Simulation summary

Formula	System	Method	Remark	Molecular E_ads, negative for exothermic adsorption [eV]
amorphous Si₃N₄ with 4.3×10¹⁴ cm⁻² NH₂ and 4.3×10¹⁴ cm⁻² NH	H2O adsorbed on a full inhibitor layer of trichloro(propyl)silane (bound by Si(nPr)Cl3 + H* → SiC3H7Cl2* + HCl; 2.6 per nm²), surface cell area 1.16 nm²	r2SCAN+rVV10	this method missed its lab check on layers' densities and losses; one patch of a glass that a learned potential made; the slab has a lower form	-0.38
bare Ru(0001) surface	bis(cyclopentadienyl)ruthenium adsorbed on a full inhibitor layer of pyridine (bound by pyridine → pyridine*; 2.5 per nm²), less one molecule per cell,, surface cell area 1.57 nm²	rev-vdW-DF2//r2SCAN+rVV10	not checked against measurements	-0.51